| Crystal | Symmetry | System | Theory | Remark | Result |
|---|---|---|---|---|---|
| hexagonal MoP | P6̄m2, #187 | unsupported 0.84-nm-thick nanosheet with (101̄0) faces, made, 6 atomic layers thick, inequivalent surfaces, P-terminated top covered by an ordered hydrogen overlayer at 9.7 atoms nm⁻² | PBEsol on rescaled r2SCAN geometries | this method missed its lab check on elements' work functions | work function (mean of the top and bottom faces) 4.19 eV |
| Ag | Fm-3m | free-standing 0.87 nm diameter [100] nanowire, 14 atoms per repeat | RPBE on rescaled r2SCAN geometries | this method missed its lab check on elements' work functions | work function 3.76 eV |
| an adlayer of atomic I on Al-terminated θ-CuAl2(001) | - | 1.46 nm² cell | rev-vdW-DF2 | - | work function (4.1 per nm²) 4.70 eV; mean Bader charge per adsorbate (4.1 per nm²) -0.70 e; work function (4.8 per nm²) 4.54 eV; mean Bader charge per adsorbate (4.8 per nm²) -0.70 e; work function (5.5 per nm²) 4.56 eV; mean Bader charge per adsorbate (5.5 per nm²) -0.68 e |
| layer of adsorbed CH₃C on aluminum-terminated Al₃Ta (110) | - | in-plane cell area 1.4 nm² | rev-vdW-DF2 | - | work function (5.7 per nm²) 3.82 eV |
| isolated Al atom on unsupported graphene with a carbon divacancy | - | adsorption minimum, periodically repeated 70-atom sheet | r2SCAN+rVV10 | - | work function (on the atom's side) 4.52 eV |
| pristine Mo(110) | - | full inhibitor layer of butylamine (bound by BuNH2 → C4H10N* + ½ H2), 5.9 molecules per nm² in a 1.54 nm² surface cell | r2SCAN+rVV10 | - | work function 2.69 eV |
| NiAl (110) surface, bare before adsorption, with 13.0 × 10¹⁴ S atoms/cm² adsorbed | - | surface area of 0.92 nm² per cell | RPBE//r2SCAN+rVV10 | a rebuilt layer, which a real surface needn't reach; r2SCAN+rVV10 missed its lab check on level shifts | work function 5.18 eV; change in work function from the unmodified surface 0.56 eV |
| an adlayer of EtCp on Al/Co-terminated CoAl(110) | - | 1.6 nm² cell | rev-vdW-DF2 | - | work function (2.5 per nm²) 3.68 eV; mean Bader charge per adsorbate (2.5 per nm²) -0.94 e; work function (4.4 per nm²) 3.81 eV; mean Bader charge per adsorbate (4.4 per nm²) -0.81 e |
| Cu(111) slab, initially bare, with S surface coverage of 9.1 atoms per square nanometre | - | surface area of 0.66 nm² per cell | r2SCAN+rVV10 | a rebuilt layer, which a real surface needn't reach; this method missed its lab check on level shifts | work function 5.52 eV; change in work function from the unmodified surface 0.58 eV |
| TiN(111), with a full layer of O in the places of the next N, after adsorbing 19.4 F per nm² | - | surface area of 0.93 nm² per cell | r2SCAN+rVV10 | a rebuilt layer, which a real surface needn't reach | work function 7.29 eV; change in work function from the unmodified surface 1.66 eV |
| pseudomorphic Rh on bare θ-TaN(0001), ending in Ta | - | 1 monolayer | r2SCAN+rVV10 | the slab's magnetism may be an artefact | work function 4.10 eV; shortest distance from the first layer to substrate Ta 2.64 Å; Bader charge per atom of the first layer -0.58 e; magnitude of the top layer's Hirshfeld spin moment per atom 0.00 μB; top layer's d-band centre relative to the Fermi level -1.61 eV |
| PF₃-covered Si-terminated tetragonal MoSi₂(112) | - | in-plane cell area 1.24 nm² | rev-vdW-DF2 | - | work function (3.2 per nm²) 4.50 eV; mean Bader charge per adsorbate (3.2 per nm²) -0.23 e; work function (4.0 per nm²) 4.44 eV; mean Bader charge per adsorbate (4.0 per nm²) -0.21 e |
| pseudomorphic Al on W(110) | - | 1 monolayer | r2SCAN+rVV10 | - | work function 4.60 eV; shortest distance from the first layer to substrate W 2.75 Å; magnitude of the top layer's Hirshfeld spin moment per atom 0.00 μB |
| NH/Ir(211) | - | in-plane cell area 1.09 nm² | rev-vdW-DF2 | - | work function (0.9 per nm²) 5.17 eV; mean Bader charge per adsorbate (0.9 per nm²) -0.50 e; work function (3.7 per nm²) 4.40 eV; mean Bader charge per adsorbate (3.7 per nm²) -0.52 e; work function (5.5 per nm²) 3.95 eV; mean Bader charge per adsorbate (5.5 per nm²) -0.54 e |
| layer of adsorbed NH₂ on Ni/Si-terminated NiSi(010) (lattice parameters b < a < c) | - | in-plane cell area 1.16 nm² | rev-vdW-DF2 | the surface itself rearranges; at best metastable in rev-vdW-DF2; the program warned about an electronic state; may be far too high, as forms that rebuild the surface were set aside | work function (13.9 per nm²) 2.15 eV; mean Bader charge per adsorbate (13.9 per nm²) -0.82 e |
| an adlayer of Cp on Si-terminated IrSi(011) (axes b < a < c) | - | 1.57 nm² cell | rev-vdW-DF2 | at best metastable in rev-vdW-DF2; a forced packing, past saturation | work function (5.7 per nm²) 4.21 eV; mean Bader charge per adsorbate (5.7 per nm²) -0.59 e |
| N/Mo₅Si₃(110) adlayer system with atomic N on the Si termination | - | in-plane cell area 1.01 nm² | rev-vdW-DF2 | lies above a mixture of thinner and denser layers in rev-vdW-DF2 | work function (4.0 per nm²) 5.25 eV; mean Bader charge per adsorbate (4.0 per nm²) -1.63 e; work function (6.0 per nm²) 5.83 eV; mean Bader charge per adsorbate (6.0 per nm²) -1.81 e; work function (8.0 per nm²) 6.17 eV; mean Bader charge per adsorbate (8.0 per nm²) -1.94 e |
| layer of adsorbed CH₃C on aluminum-terminated Al₃Ti (110) | - | in-plane cell area 1.4 nm² | rev-vdW-DF2 | the surface itself rearranges | work function (5.7 per nm²) 3.80 eV; work function (7.1 per nm²) 3.70 eV |
| pseudomorphic Nb on Ir(110) | - | 1 monolayer | r2SCAN+rVV10 | - | work function 3.90 eV; shortest distance from the first layer to substrate Ir 2.69 Å; Bader charge per atom of the first layer 0.94 e; magnitude of the top layer's Hirshfeld spin moment per atom 0.73 μB; top layer's d-band centre relative to the Fermi level 0.34 eV |
| NbAs | I41md | free-standing 0.69 nm thick (100) film, 4 atomic layers, with 2.4 H atoms/nm² adsorbed in an ordered layer on the top face | PBEsol on rescaled r2SCAN geometries | this method missed its lab check on elements' work functions | work function (mean of the top and bottom faces) 4.52 eV |
| Ru(0001) surface covered by disordered RuO₂ with 3.8 OH/nm² (Ru native-oxide model) | - | inhibitor layer of (dimethylamino)trimethylsilane (bound by SiMe3(NMe2) + H* → SiC3H9* + C2H7N), 0.6 molecules per nm² in a 1.57 nm² surface cell | r2SCAN+rVV10 | one patch of a glass that a learned potential made | work function 5.33 eV |
| TaAs | I41md | free-standing 1.64 nm diameter [100] nanowire, 42 atoms per repeat, as Ta21As21 | RPBE on rescaled r2SCAN geometries | this method missed its lab check on elements' work functions; partly reconstructed from the ideal cut | work function 3.81 eV |
| pseudomorphic Cu on bare TaC(100) | - | 3 monolayers | r2SCAN+rVV10 | - | work function 4.31 eV; shortest distance from the first layer to substrate C 1.93 Å; Bader charge per atom of the first layer 0.05 e; magnitude of the top layer's Hirshfeld spin moment per atom 0.00 μB; top layer's d-band centre relative to the Fermi level -2.28 eV |
| single Nb atom on freestanding pristine monolayer 1H-NbS₂ | - | adsorption minimum, periodically repeated 48-atom sheet | rev-vdW-DF2 | - | work function (on the atom's side) 5.38 eV |